First-principles data

zinc-blende GaAs [F-43m], Ta on Ga's site, charge +1, spin 1/2, about D2d symmetry, nucleus: As with 4 Ga at 2.45 to 2.46 Å, 4.73 Å from the atom with the most spin, mean of 4 alike by r²SCAN on HSE06 geometries → eQV_zz/h at the ⁷⁵As nucleus -4.16 MHz, spin-up minus spin-down electron count in the atom's Voronoi cell 0.004 electrons